DFT results

Q: What does GGA-PBE give for the (11-20) facet of CdHgTe2 (cadmium mercury telluride) in P3m1, trigonal (9.4 Å thin film)?
A: The avg. NN distance r_NN is 2.806 Å, the distance between the top and bottom atomic planes of the slab is 7.444 Å and the minimum nearest-neighbour distance is 2.781 Å.

Task: estimate the GGA-PBE result for the (001) facet of intermetallic AgAl in I4_1/amd, tetragonal (10.5 Å thin film).
Answer: avg. NN distance r_NN 2.858 Å, distance between the top and bottom atomic planes of the slab 8.402 Å and minimum nearest-neighbour distance 2.857 Å

Task: estimate the r2SCAN+D3(BJ) result for a 2D slab of Mo2 S1 Se2 Te1 in P2_1/m, monoclinic (1-layer).
Answer: avg. NN distance r_NN 2.494 Å, distance between the outermost atomic planes 3.589 Å, unit-cell parameter a 3.327 Å and unit-cell parameter b 5.735 Å

Q: What does GGA-PBE give for the (110) facet of stishovite (silica) in P4_2/mnm, tetragonal (15.0 Å thin film)?
A: The avg. NN distance r_NN is 1.751 Å, the distance between the top and bottom atomic planes of the slab is 14.38 Å and the minimum nearest-neighbour distance is 1.680 Å.

Q: What does r²SCAN give for the (110) facet of zinc blende gallium antimonide in F-43m, cubic (8.8 Å thin film)?
A: The avg. NN distance r_NN is 2.643 Å, the distance between the top and bottom atomic planes of the slab is 7.088 Å and the minimum nearest-neighbour distance is 2.630 Å.

Q: What does r²SCAN give for the (001) surface of BaCeO3 in Pnma (12.4 Å film)?
A: The avg. NN distance r_NN is 2.288 Å, the distance between the top and bottom atomic planes of the slab is 11.11 Å and the minimum nearest-neighbour distance is 2.035 Å.

Task: estimate the GGA-PBEsol result for the (11-20) facet of InGaO3 (indium gallium oxide) in R3c, rhombohedral (5.3 Å thin film).
Answer: avg. NN distance r_NN 1.954 Å, distance between the top and bottom atomic planes of the slab 4.339 Å and minimum nearest-neighbour distance 1.871 Å

Task: estimate the GGA-PBEsol result for the (100) surface of BaTa2O6 in Pbam (9.1 Å film).
Answer: avg. NN distance r_NN 1.998 Å, distance between the top and bottom atomic planes of the slab 8.355 Å and minimum nearest-neighbour distance 1.826 Å

Task: estimate the GGA-PBEsol result for the (010) facet of Ge1 O4 Si1 in Cmmm, orthorhombic (15.3 Å thin film).
Answer: avg. NN distance r_NN 1.809 Å, distance between the top and bottom atomic planes of the slab 14.67 Å and minimum nearest-neighbour distance 1.710 Å

Task: estimate the GGA-PBEsol result for the (11-20) surface of TlAuP2 in R3m (8.1 Å film).
Answer: avg. NN distance r_NN 2.398 Å, distance between the top and bottom atomic planes of the slab 7.119 Å and minimum nearest-neighbour distance 2.302 Å

Task: estimate the GGA-PBEsol result for the (100) facet of ZrMoTe8 (zirconium molybdenum telluride) in P422, tetragonal (19.4 Å thin film).
Answer: avg. NN distance r_NN 2.832 Å, distance between the top and bottom atomic planes of the slab 17.08 Å and minimum nearest-neighbour distance 2.801 Å

Q: What does GGA-PBEsol give for the (010) surface of Fe2GeS2Se in Pc (16.9 Å film) (remark: doubtful)?
A: The avg. NN distance r_NN is 2.206 Å, the distance between the top and bottom atomic planes of the slab is 15.95 Å and the minimum nearest-neighbour distance is 2.099 Å.

Task: estimate the GGA-PBE result for the (010) facet of calcium plumbate in Pbam, orthorhombic (9.9 Å thin film).
Answer: avg. NN distance r_NN 2.224 Å, distance between the top and bottom atomic planes of the slab 8.709 Å and minimum nearest-neighbour distance 2.142 Å

Q: What does GGA-PBEsol give for the (110) facet of intermetallic TiRhCoAl in P4mm, tetragonal (8.5 Å thin film)?
A: The avg. NN distance r_NN is 2.457 Å, the distance between the top and bottom atomic planes of the slab is 6.559 Å and the minimum nearest-neighbour distance is 2.313 Å.

Task: estimate the GGA-PBEsol result for a (001)-oriented slab of iron monoboride (ca. 8 Å thick, outermost iron exchanged for cobalt).
Answer: avg. NN distance r_NN 1.899 Å, distance between the outermost atomic planes 6.851 Å and distance from a substituted site to the nearest host atom in the film 1.990 Å

Q: What does GGA-PBE give for a (0001) film of K (about 8 Å thick, with Cs for the outermost K)?
A: The avg. NN distance r_NN is 4.675 Å and the distance between the outermost atomic planes is 4.703 Å.